{"compound": "LaRuIrB2", "space_group": "I-4m2", "system": "(100) surface, 5.9 Å film", "method": "PET-OMat-S (machine-learned potential)", "surface energy [J/m2]": 2.0}
{"compound": "trigonal Nb₂Ta₂CN₃(112̄0) slab", "space_group": "No. 164", "system": "7.7 Å film", "method": "DFT (PBEsol)", "work function [eV]": 4.1}